Computed values

We ran DFT-HSE06 on Lu2MgB6 [P63/mmc] and found that its calculated band gap is 0.00 eV.

We ran DFT-r2SCAN on IrCr3N [Pm-3m] and found that its calculated band gap is 0.00 eV.

When In3Cu4Ni4Pd [P3m1] (at p = 3 GPa) is calculated with BLYP, the calculated band gap is 0.00 eV.

We ran DFT-HSE06 on La2NOCl [P3m1] and found that its calculated band gap is 3.50 eV.

When Cu4Ti3 [I4/mmm] (-2.4% biaxial strain parallel to (001)) is calculated with OFR2, the calculated band gap is 0.00 eV.

When V2Mo2C3 [R3m] (at p = 12 GPa) is calculated with DFT-r2SCAN, the calculated band gap is 0.00 eV.

When CrSeBr [C2/m] (spins 120° spiral) is calculated with DFT-HSE06, the calculated band gap is 1.98 eV.

We ran DFT-PBEsol on FeTl2Se2 [Ibam] (remark: not the ground state; doubtful: it relaxed to a cell whose proportions differ from the given one's by over 8%) and found that its calculated band gap is 0.00 eV.